When a Co2AgCu2Al5(010) slab (space group Cm) (8.0 Å film) is calculated with DFT (r2SCAN), the mean distance to the nearest neighbour is 2.410 Å, the distance between the film's outermost nuclei is 6.317 Å and the shortest distance between two atoms is 2.341 Å.

We ran hybrid DFT (HSE06) on a SrMg2O3(100) slab (space group Immm) (10.0 Å film) and found that its mean distance to the nearest neighbour is 2.062 Å, its distance between the film's outermost nuclei is 8.591 Å and its shortest distance between two atoms is 1.924 Å.

When a Co2PdAl3(110) slab (space group P4/mmm) (4.0 Å film) is calculated with DFT (r2SCAN), the mean distance to the nearest neighbour is 2.498 Å, the distance between the film's outermost nuclei is 2.157 Å and the shortest distance between two atoms is 2.476 Å.

We ran DFT (r2SCAN) on the (11-20) surface of NaPdO6I (space group P312) (10.3 Å film) and found that its mean distance to the nearest neighbour is 1.923 Å, its distance between the film's outermost nuclei is 9.982 Å and its shortest distance between two atoms is 1.779 Å.

We ran hybrid DFT (HSE06) on the (11-20) surface of LuScO3 (space group P63/mmc) (3.5 Å film) and found that its mean distance to the nearest neighbour is 2.023 Å, its distance between the film's outermost nuclei is 2.112 Å and its shortest distance between two atoms is 1.913 Å.

We ran DFT (PBEsol) on a (10-10) film of Na3Ba3As2Bi (about 7 Å thick (on the ordered crystal's own axes), with Sr for the outermost Ba) and found that its mean distance to the nearest neighbour is 3.019 Å, its height between the outermost atoms is 5.623 Å and its distance from a replaced site to the nearest atom of the rest of the film is 2.973 Å.

When a Sr3As2(100) slab (space group Immm) (11.4 Å film) is calculated with DFT (r2SCAN), the mean distance to the nearest neighbour is 3.008 Å, the distance between the film's outermost nuclei is 9.339 Å and the shortest distance between two atoms is 2.879 Å.

We ran HSE06+D3 on a two-dimensional crystal of ordered HfSe1.5Te0.5 (space group Pm) (1 layer) and found that its mean distance to the nearest neighbour is 2.694 Å, its height between the outermost atoms is 3.368 Å, its lattice constant a is 3.800 Å and its lattice constant b is 6.568 Å.

When a VFe2Pd6(001) slab (space group Fmmm) (11.5 Å film) is calculated with DFT (r2SCAN) (remark: doubtful), the mean distance to the nearest neighbour is 2.594 Å, the distance between the film's outermost nuclei is 9.764 Å and the shortest distance between two atoms is 2.554 Å.

When the (110) surface of MnFeCoPd (space group P4mm) (7.7 Å film) is calculated with DFT (PBEsol), the mean distance to the nearest neighbour is 2.416 Å, the distance between the film's outermost nuclei is 6.124 Å and the shortest distance between two atoms is 2.266 Å.

We ran DFT (PBEsol) on a (110) thin film of RhZn (about 10 Å thick, with Ni for the outermost Rh) and found that its mean distance to the nearest neighbour is 2.492 Å, its height between the outermost atoms is 8.403 Å and its distance from a replaced site to the nearest atom of the rest of the film is 2.418 Å.

When the (010) surface of BaScAuSe3 (space group P21/m) (4.1 Å film) is calculated with hybrid DFT (HSE06), the mean distance to the nearest neighbour is 2.651 Å, the distance between the film's outermost nuclei is 3.216 Å and the shortest distance between two atoms is 2.494 Å.

We ran DFT (r2SCAN) on a Pt2AgB(100) slab (space group P2_1/m) (11.2 Å film) and found that its mean distance to the nearest neighbour is 2.290 Å, its distance between the film's outermost nuclei is 10.25 Å and its shortest distance between two atoms is 2.043 Å.

When the (110) surface of Ru2Pt2NiAl5 (space group P4/mmm) (6.4 Å film) is calculated with DFT (r2SCAN), the mean distance to the nearest neighbour is 2.517 Å, the distance between the film's outermost nuclei is 4.466 Å and the shortest distance between two atoms is 2.420 Å.

When a RuIr8(110) slab (space group I4/mmm) (11.5 Å film) is calculated with DFT (r2SCAN), the mean distance to the nearest neighbour is 2.650 Å, the distance between the film's outermost nuclei is 9.406 Å and the shortest distance between two atoms is 2.621 Å.

When a Ni2AgCuIn8(110) slab (space group P422) (13.9 Å film) is calculated with DFT (r2SCAN), the mean distance to the nearest neighbour is 2.703 Å, the distance between the film's outermost nuclei is 13.76 Å and the shortest distance between two atoms is 2.665 Å.

We ran hybrid DFT (HSE06) on a SrSnS2(010) slab (space group Cm) (5.9 Å film) and found that its mean distance to the nearest neighbour is 2.666 Å, its distance between the film's outermost nuclei is 2.933 Å and its shortest distance between two atoms is 2.584 Å.

When a Pd4Au4Bi(100) slab (space group I4/mmm) (8.7 Å film) is calculated with DFT (r2SCAN), the mean distance to the nearest neighbour is 2.788 Å, the distance between the film's outermost nuclei is 7.027 Å and the shortest distance between two atoms is 2.764 Å.

When an YNbIr2Sb2(010) slab (space group Pmn2_1) (9.0 Å film) is calculated with DFT (r2SCAN), the mean distance to the nearest neighbour is 2.619 Å, the distance between the film's outermost nuclei is 6.877 Å and the shortest distance between two atoms is 2.434 Å.

When a Pb2CdSe3(10-10) slab (space group P-3m1) (7.3 Å film) is calculated with hybrid DFT (HSE06), the mean distance to the nearest neighbour is 2.759 Å, the distance between the film's outermost nuclei is 5.867 Å and the shortest distance between two atoms is 2.623 Å.

We ran DFT (r2SCAN) on a TaAlB(001) slab (space group Cmcm) (4.6 Å film) and found that its mean distance to the nearest neighbour is 2.194 Å, its distance between the film's outermost nuclei is 3.086 Å and its shortest distance between two atoms is 1.744 Å.

We ran DFT (r2SCAN) on a Ti4CuSi4(010) slab (space group C2/m) (5.4 Å film) and found that its mean distance to the nearest neighbour is 2.416 Å, its distance between the film's outermost nuclei is 3.796 Å and its shortest distance between two atoms is 2.314 Å.

We ran DFT (r2SCAN) on a ScIrBi(110) slab (space group F-43m) (6.8 Å film) and found that its mean distance to the nearest neighbour is 2.683 Å, its distance between the film's outermost nuclei is 4.859 Å and its shortest distance between two atoms is 2.571 Å.

We ran DFT (r2SCAN) on the (100) surface of Pd5In2Ge (space group Pbam) (14.0 Å film) and found that its mean distance to the nearest neighbour is 2.579 Å, its distance between the film's outermost nuclei is 12.74 Å and its shortest distance between two atoms is 2.416 Å.